DFT results

(001)-oriented B1 indium mononitride surface, 9.3 Å thick film by DFT-r2SCAN (remark: doubtful) => electronic density of states near the Fermi level (within about 0.2 eV) 0.032 states/eV per atom
SnZnSe2 (space group R3m), sheet, 3 layers by PBE+D3(BJ) (remark: doubtful) => electron work function 6.12 eV